Simulation summary

PBEsol run on diffusion of copper along the Σ3 (111)[11̄0] symmetrical tilt grain boundary in face-centered cubic iridium (remark: the same calculation in r2SCAN missed its lab check) finished: migration barrier of the pair of substitutional Cu and a vacancy on Ir sites (along [1-10]) = 2.16 eV, migration barrier of the pair of substitutional Cu and a vacancy on Ir sites (along [11-2]) = 2.16 eV